Q: What does HSE give for CoCuO₄ (I4₁md, No. 109) (at 4 GPa)?
A: The calculated band gap is 0.00 eV.

Task: estimate the MACE-MPA-0+D3(BJ) (machine-learned potential) result for B1 yttrium(III) nitride (+1.6% biaxial strain in the (110) plane).
Answer: energy relative to the unstrained cell 8.491 meV/atom and mean in-plane stress, positive in tension 5.727 GPa

Task: estimate the HSE result for TiCu₂ (Cmcm, No. 63) (remark: doubtful).
Answer: volume 13.6 Å³/atom

Q: What does evGW0@r2SCAN give for GeCl₃ (R-3, No. 148) (at 1 GPa)?
A: The calculated smallest direct gap is 6.971 eV and the median energy of the optical transitions is 12.32 eV.

Q: What does HSE give for TiPd₂O₆ (P-31m, No. 162)?
A: The bulk modulus is 241 GPa.

Q: What does GGA-PBEsol give for Fe2Ir4Cu3 (C2/m)?
A: The density is 15.68 g/cm³, the mean distance to the nearest neighbour is 2.553 Å, the lattice constant a is 8.075 Å, the lattice constant b is 3.750 Å, the lattice constant c is 7.771 Å and the β of the conventional cell is 105.3 °.

Q: What does HSE give for Al₄As₃Sb (R3m, No. 160) (+2% uniaxial strain along [0001], other dimensions held)?
A: The mean distance to the nearest neighbour is 2.506 Å, the shortest distance from As to its first shell of neighbours is 2.488 Å and the longest distance from As to its first shell of neighbours is 2.504 Å.

Q: What does r²SCAN give for SnPd₂SeS₂ (C2/m, No. 12)?
A: The volume is 21.2 Å³/atom.

Task: estimate the HSE result for MnCo5Tl6 (Cmmm) (-1% biaxial strain in the (001) plane).
Answer: magnetic moment 1.22 μB/atom

Task: estimate the PBEsol+SOC result for Cs₂RuF₆ (P-3m1, No. 164).
Answer: largest spin moment on one atom 1.496 μB and largest orbital moment on one atom, in size 0.314 μB

Task: estimate the HSE06+D3 result for CFN (Pmmn).
Answer: density 1.381 g/cm³, mean distance to the nearest neighbour 1.188 Å, lattice constant a 4.304 Å, lattice constant b 4.665 Å, lattice constant c 5.392 Å and mean distance from the F site to its first shell of neighbours 1.256 Å

Q: What does GGA-PBEsol give for NiMo2Si2 (C2/m) (-1% uniaxial strain along [001])?
A: The volume is 13.1 Å³/atom.

Q: What does r²SCAN give for Sr₂PtO₂F₂ (I4/mmm, No. 139)?
A: The density of states within about 0.2 eV of the Fermi level is 0.359 states/eV per atom.

Task: estimate the r²SCAN result for Mn₂Pd₄InBi (R-3m, No. 166).
Answer: calculated band gap 0.00 eV

Task: estimate the LDA+U result for Ba2Cu2ZnO2S2 (I4/mmm).
Answer: calculated smallest direct gap 1.384 eV

Task: estimate the r²SCAN result for Cd₂Zn₅Te₇ (R3m, No. 160).
Answer: formation energy -0.55 eV/atom

Task: estimate the SCAN result for CaBi₂SnO₆ (R3, No. 146) (remark: doubtful: it includes the strain energy of another functional's geometry).
Answer: formation energy -1.83 eV/atom

Task: estimate the PET-MAD-S 1.6 (machine-learned potential) result for ZrNbO₄ (R-3m, No. 166) (-1% uniaxial strain along [0001]).
Answer: energy relative to the unstrained cell 0.648 meV/atom and uniaxial stress, positive in tension -2.061 GPa

Q: What does CAM-B3LYP give for Mg₆TiO₈ (Fm-3m, No. 225) (+2% uniaxial strain along [001], other dimensions held)?
A: The calculated band gap is 8.74 eV.

Q: What does PET-OMat-S (machine-learned potential) give for Hg2Mg2S3Te (P4mm)?
A: The elastic constant C44 is 9.56 GPa, the Poisson's ratio (Hill average) is 0.369, the longitudinal speed of sound in a polycrystal is 3.266 km/s, the transverse speed of sound in a polycrystal is 1.490 km/s and the elastic Debye temperature is 174.6 K.

Q: What does r²SCAN give for rhombohedral LaCuO₃ (-0.5% biaxial strain in the (0001) plane)?
A: The strain normal to the (0001) plane is 0.431 %.

Q: What does SevenNet-l3i5 (machine-learned potential) give for IrCo6Ti5 (Cmmm)?
A: The volume is 13.1 Å³/atom.

Q: What does GGA-PBEsol give for CaCoSb₂ (P4/nmm, No. 129) (at 4 GPa)?
A: The magnetic moment is 0.14 μB/atom.

Task: estimate the v2-sregTM result for HfVMo₂N₂ (Amm2, No. 38).
Answer: calculated band gap 0.00 eV